DFT results

CaFeSbO₅ in C2/c was studied in r²SCAN+U, where its volume dependence of the magnetic moment, ∂ln m/∂ln V equals 0.01 and its hydrostatic bulk modulus equals 89.3 GPa.

Within r²SCAN+rVV10, La₈SnSb₃Te₄ in R3̄m is found to have a shortest La–Sn bond length of 3.20 Å, a shortest La–Sb bond length of 3.22 Å and a shortest La–Te bond length of 3.29 Å.

Within r²SCAN+rVV10, gold zirconium telluride (Au₃ZrTe₄) in P4̄3m is found to have a L* of 68, a redness (a*) of -4, a b* coordinate in CIELAB colour space of 3 and a CIE 1976 a,b chroma of 5.

Within r²SCAN+U, NiAlF5 in Immm is found to have a formation energy relative to the convex hull of 67 meV atom⁻¹ and a crystal density of 3.78 g cm⁻³.

BaUO2(PO4)F in P21/c was studied in r²SCAN shifted to the HSE06 gap, where its long-wavelength index of refraction equals 1.75, its ε_inf equals 3.07, its index of refraction at 589 nm equals 1.78, its birefringence in the long-wavelength limit equals 0.077, its optical birefringence at 589 nm equals 0.072 and its Abbe number equals 36.

Within r²SCAN, Y4GeP3 in Pm-3m is found to have an E_f of -1.57 eV atom⁻¹.

rubidium manganese arsenide (RbMnAs) in P4/nmm was studied in r²SCAN+rVV10, where its magnetic moment per atom equals 0.00 μ_B/atom.

Within r²SCAN+U+rVV10, K2SrMnBr6 in P21/c is found to have a mean net atomic charge of K from Bader analysis of 0.85 e, a mean net atomic charge of Sr from Bader analysis of 1.58 e, a mean net atomic charge of Mn from Bader analysis of 1.38 e and a mean net atomic charge of Br from Bader analysis of -0.78 e.

Within r²SCAN, Ba2Pt2In3Sn in Cm is found to have an elastic constant C46 of 0.7 GPa.

KGdSiTe₄ in P2₁ was studied in r²SCAN+rVV10, where its 5s-projected electron count per Te site in the occupied bands equals 1.8, its DOS-weighted average of E − E_VBM over occupied Te 5s states equals -10.41 eV, its 5p-projected electron count per Te site in the occupied bands equals 4.5 and its DOS-weighted average of E − E_VBM over occupied Te 5p states equals -1.87 eV.

Within r²SCAN+U, (VO)₃(AsO₄)₂·2H₂O in P1̄ is found to have a shortest H–O bond length of 0.98 Å, a shortest V–O bond length of 1.63 Å and a shortest As–O bond length of 1.67 Å.

Zr₂PtGa₂ intermetallic in P4/mbm was studied in r²SCAN, where its mean imaginary dielectric constant ε₂ due to interband transitions at wavelengths of 800 to 2500 nm equals 24.

Within r²SCAN, Hf₂Ta₂Ru intermetallic in I4/mmm is found to have a mean imaginary dielectric constant ε₂ due to interband transitions at wavelengths of 800 to 2500 nm of 36.

SrAg₂Ga₂ intermetallic in I4/mmm was studied in r²SCAN, where its L* equals 84, its redness (a*) equals 3, its b* coordinate in CIELAB colour space equals -2 and its CIE 1976 a,b chroma equals 4.

Within r²SCAN, the 193Ir Mössbauer spectrum of Ni9IrZn2 in P4/mmm is found to have a δIS (Ir, rel. to Ir metal) of 0.87 mm/s.

Within r²SCAN+rVV10, CuH₁₀As₄O₁₆ in P1̄ is found to have a pressure coefficient of the band gap dE_g/dP of -52.7 meV/GPa, a calculated volume deformation potential of the band gap aV of 1.84 eV, a calculated rate of change of the minimum vertical gap with the natural logarithm of volume of 1.75 eV and a hydrostatic bulk modulus of 34.9 GPa.